Computed values

r2SCAN meta-GGA gives KReCl4F2 (I4/mmm) (remark: doubtful: the cell and its end members may not have kept one structure) an energy of mixing from KReF6 and KReCl6 in the Fm-3m structure of -21.45 meV/atom.